The etch step (*O)SiF3 + CHF3(g) → *OCHF2 + SiF4(g) (CHF3 breaking the last Si-O back bond; once the site has reacted with 2 HF) on α-cristobalite SiO2(101) with 4.9 single silanols per nm² (1.63 nm² cell) was studied in HSE06-D3(BJ)//r2SCAN+rVV10, where its lowest unoccupied eigenvalue of the reacted slab, referenced to the vacuum level, with no gas-phase products present equals -1.36 eV. the Zr-Al compound Zr2Al (I4/mcm) (r²SCAN geometry) was studied in DFT (r2SCAN), where its average carrier speed at the Fermi level equals 3.71 ×10⁵ m/s. the surface reaction CH3CH2OH(ads) + I(ads) → CH3CH2O(ads) + HI(ads) on Mo(110) was studied in optB88-vdW//rev-vdW-DF2 (remark: not checked against measurements), where its reaction energy with each species adsorbed separately equals 0.81 eV. the MgO (B1) Σ3(11-1)/(-1-15)[1-10] ATGB was studied in DFT-PBEsol (remark: not checked against measurements), where its separation work equals 1.95 J/m^2. Within LAK ΔSCF on r2SCAN geometries, an O atom (neighbours Zn at 1.95 Å (which has 4 O), Zn at 2.07 Å (4 O), In at 2.18 Å (5 O), In at 2.22 Å (5 O)) in amorphous indium gallium zinc oxide with an atomic ratio of In:Ga:Zn = 3:1:2 (no defects, quench #6) (remark: not checked against measurements; a learned potential made the glass) is found to have an O 1s core-level shift (CLS) from the mean O binding energy in the pristine film of 0.23 eV. A Ga atom (bonded to 4 O at 1.85 to 2.00 Å) in amorphous indium gallium zinc oxide with an atomic ratio of In:Ga:Zn = 1:3:2 (no defects, quench #2) was studied in LAK on r2SCAN geometries (remark: such values missed their lab check; a learned potential made the glass), where its NQCC C_Q for Ga-71 equals 23.4 MHz. V_O in a-Ga-Zn-O (Ga:Zn = 2:1) was studied in HISS (remark: a learned potential made the glass; leaves out levels buried in the valence band), where its standard deviation over sites of the occupied Kohn-Sham defect level, charge 0 equals 0.41 eV. Within optB88-vdW//r2SCAN+rVV10, the reaction Mo(C6H6)2 → C12H11Mo* + H* (by C-H scission, on the surface's metal atoms) at a full inhibitor layer of aniline (bound by aniline → C6H6N* + ½ H2; 4.5 per nm²) on pristine (100) surface of TiN (surface cell area 1.78 nm²) (remark: not checked against measurements; a spectator ligand has slipped on or left its metal; a structure isn't fully relaxed) is found to have an energy of the transition state with respect to the separated reactants of 3.54 eV and an ETS(inhibited) − ETS(uninhibited), each at its best site of 3.22 eV. Within hybrid DFT (HSE06), Au incorporated on the Hf sublattice (Au_Hf) in m-HfO2 (charge -2, spin 1/2, about C1 symmetry, nucleus: O with 3 Hf at 2.13 to 2.18 Å and 1 Au at 2.23 Å, 2.23 Å from the atom with the most spin) is found to have a PAW-sphere p spin population of the atom of 0.102 electrons. Within harmonic transition-state theory on RPBE//rev-vdW-DF2, breakdown of Ru(CO)4 already adsorbed on ruthenium (0001) into Ru(CO)3* and CO* (remark: it probably has a faster way to split; an earlier saddle may be higher) is found to have a log₁₀ of the forward rate constant kf (s⁻¹) at 200 °C of 13.0, a log₁₀ of the forward rate constant kf (s⁻¹) at 300 °C of 13.1, a log₁₀ of the forward rate constant kf (s⁻¹) at 400 °C of 13.1, a 300 °C reverse rate constant per site at unit coverages, log10(k/s⁻¹) of 6.1 and a log10 of the reaction probability per incident gas molecule at 300 °C of 0.0. An In atom (bonded to 6 O; 3.66 Å from the defect) at interstitial H (charge -1; as H on metal; nearest metals In at 1.8 Å, In at 2.0 Å, Ga at 3.3 Å, Ga at 3.4 Å and Ga at 3.5 Å) in a-In-Ga-O (cation ratio In:Ga = 3:1) was studied in LAK on r2SCAN geometries (remark: such values missed their lab check, which had only other elements; a learned potential made the glass; usually not the lowest form at this charge; includes a lasting rearrangement of the glass), where its C_Q (e²qQ/h) of ¹¹⁵In equals 186 MHz. Within r2SCAN+rVV10//rev-vdW-DF2, CH3C(CH2)CH3 adsorbed on Al-terminated Al3Ti(110) (remark: the same calculation in rev-vdW-DF2 missed its lab check on binding energies) is found to have a ΔG_ads (harmonic approximation, 200 °C, 10 Pa) of 0.60 eV, a ΔG_ads (harmonic approximation, 300 °C, 10 Pa) of 0.83 eV and a ΔG_ads (harmonic approximation, 400 °C, 10 Pa) of 1.06 eV.